HPbSeBr (C2/m, No. 12); r2SCAN+rVV10; average bond length from Br to its 3 closest atoms: 2.974 angstrom